According to r2SCAN, the FeSi-type CoSi (210) surface (spin-unpolarized) has a surface energy σ of 2.3 J m⁻². According to HSE06, ScInAl2O6 (space group P2/m) has a computed electronic band gap of 5.0 eV. According to HSE06, HgZn<sub>2</sub>S<sub>3</sub> (space group No. 43) has an E<sub>f</sub> of -0.7 eV atom⁻¹. According to r2SCAN, MgSnI4 (space group P21/m) has an E<sub>f</sub> of -0.9 eV atom⁻¹.